First-principles data

Within r2SCAN+D3(BJ), Se substituting for Br in BeBr2 [Ibam] (25% Se) (remark: doubtful) is found to have an atomic volume change ΔΩ/Ω0 of -4.724 %. A boron substitutional on tellurium (6-fold site) in β-arsenic telluride (1-in-21 replacement) was studied in r2SCAN+D3(BJ), where its atomic volume change ΔΩ/Ω0 equals -1.254 %.